- bare Al(111), C atom (in CH3; bonded to 3 H, and to Al of the surface) of the adsorbed product of the step Pt(MeCp)Me3 → Pt(MeCp)Me2* + Me*, coverage 0.91 per nm²: RPBE ΔSCF on r²SCAN+rVV10 geometries (remark: its lab check passed, but had no case like this; the product may have lower forms) C 1s binding energy (referenced to the Fermi level, calibrated to one measured line) 283.14 eV
- hydroxylated β-Ga2O3 substrate, (010) face, OH site density 5.8 nm^-2 (terminal) and 5.8 nm^-2 (bridging), reaction O-H* + AlMe3 → O-AlMe2* + CH4 (first ligand exchange), 1.37 nm² supercell: HSE06-D3(BJ)//r²SCAN+rVV10 (remark: r2SCAN+rVV10 missed its lab check on barriers) forward reaction barrier from the adsorbed state 0.55 eV, relative energy of the transition state (zero = separated reactants) -0.98 eV, reverse barrier from the adsorbed products 2.24 eV